Calculated properties

Calculations on cubic Ba2RuNbO6 (#221) with r2SCAN yield a magnetic moment of 0.1 μB/atom.
Calculations on rhombohedral Mo2PN4 (#166) with r2SCAN+rVV10 (remark: the magnetic order is undecided) yield a magnetic moment of 0.0 μB/atom.
Calculations on monoclinic C10H8 (#14) with r2SCAN+rVV10 yield a magnetic moment of 0.0 μB/atom.
With r2SCAN+rVV10, we obtain for orthorhombic Nb4SbS8 (#51) a magnetic moment of 0.0 μB/atom.